DFT results

compound	symmetry	system	functional	remark	result
Ni5SiB	P4/nbm	(212) surface, no spin	DFT (r2SCAN)	-	work function 4.9 eV
LaPa₂O₆	No. 71	-	hybrid DFT (HSE06)	the magnetic order is undecided	net magnetic moment 0.0 μB/atom
Sc₃Al₂B₂	No. 65	-	DFT (r2SCAN)	-	shear modulus 93 GPa; Young's modulus 218 GPa
K₃YV₂O₈ (011̄1) surface	No. 164	-	DFT (r2SCAN)	-	surface energy 0.6 J/m2
Al₂Ti₅N₃ (011̄2) surface	No. 166	-	DFT (r2SCAN)	on (01−12), N next to Ti, H to Al and Ti	energy of NH3's fragments side by side in r2SCAN -2.15 eV
LaZn₂ (011) surface	No. 74	-	RPBE	-	adsorption energy of OH by RPBE -1.44 eV; adsorption energy of Cl by RPBE -2.33 eV; adsorption energy of Cl less that of OH by RPBE -0.885 eV
CuCdVO₄	No. 63	-	derived from HSE06, and from the study of self-trapping (r2SCAN, with the carrier's self-interaction removed), with any spin-orbit correction	-	calculated band gap, with any spin-orbit shift, less the depth of the self-trapped electron's level 1.64 eV
TiGaGe (010) surface	No. 63	-	DFT (r2SCAN)	on (010), next to Ge and Ti	barrier to splitting adsorbed H2 in r2SCAN 0.87 eV; barrier to splitting gaseous H2 in r2SCAN 0.564 eV; energy of H2's fragments side by side in r2SCAN 0.56 eV; transition-state energy for splitting H2 in r2SCAN 0.56 eV
CaZnBi₂ (105) surface	No. 139	-	DFT (r2SCAN)	on the Bi side of (105), next to Bi and Ca	barrier to splitting adsorbed H2 in r2SCAN 0.77 eV; barrier to splitting gaseous H2 in r2SCAN 0.649 eV; energy of H2's fragments side by side in r2SCAN 0.42 eV; transition-state energy for splitting H2 in r2SCAN 0.65 eV
NaCuO	I4/mmm	(110) surface	DFT (r2SCAN)	-	ionization energy 3.5 eV
Al₂S₃	No. 166	-	r2SCAN+rVV10	-	bulk modulus 47 GPa
Mg3Ta2O8	C2/c	-	DFT (r2SCAN)	-	bulk modulus 110 GPa